Calculated properties

Crystal & Space group & System & Theory & Remark & Result \\
\hline
Rh$_{4}$Pt & #87 & - & vdW-DF3-opt1 & - & calculated band gap 0.00 eV \\
Zr$_{3}$NbTe$_{8}$ & #166 & - & HSE06+D3(BJ) & - & density of states within about 0.4 eV of the Fermi level 0.339 states/eV per atom \\
PdNi$_{3}$B$_{2}$ & #42 & (110) surface, d$_{slab}$ = 5.6 Å & vdW-DF & doubtful: it includes the strain energy of another functional's geometry & surface energy 1.70 J/m2 \\
Sn$_{2}$Si$_{4}$C$_{3}$Ge$_{3}$ & #6 & neutral Si-on-Sn antisite (next to 1 C), relative to the pure elements, supercell of 24 atoms & AM05 & doubtful: it includes the strain energy of another functional's geometry & formation energy -0.81 eV \\
Hf$_{2}$Ni$_{2}$Ga & - & (101)-cut slab, thickness: approx. 12 Å, indexing: ordered cell & HSE06 & - & work function 3.53 eV \\
L10 VRh & - & (110) surface, d$_{slab}$ = 15.3 Å & BEEF-vdW & - & work function 4.74 eV \\
Zr$_{8}$AlIn$_{3}$ & #44 & - & PBEsol & - & longitudinal speed of sound in a polycrystal 4.965 km/s; transverse speed of sound in a polycrystal 2.672 km/s; elastic Debye temperature 320.9 K \\
EuIn$_{2}$ & #74 & - & HSE06 & - & density of states within about 0.4 eV of the Fermi level 0.330 states/eV per atom; spin polarisation near the Fermi level 30.89 %; largest spin moment on one atom 7.036 μB \\
Pb$_{2}$SSe & #141 & (110) surface, d$_{slab}$ = 6.4 Å & r2SCAN & - & mean distance to the nearest neighbour 2.932 Å; distance between the film's outermost nuclei 4.222 Å; shortest distance between two atoms 2.901 Å \\
CaY$_{2}$AlO & #123 & neutral Ca vacancy, periodic cell with 30 atoms & LDA & - & density of states within about 0.4 eV of the Fermi level 0.416 states/eV per atom \\
Ni$_{7}$AgAu$_{4}$In$_{4}$ & #215 & - & r2SCAN & doubtful: the cell and its end members may not have kept one structure & energy of mixing from Ni2AuIn and Ag2AuIn in the Fm-3m structure 22.81 meV/atom \\
Mn2Ga2Se5 & P-3m1 & - & r²SCAN+SOC & not the ground state & net magnetic moment 1.11 μB/atom \\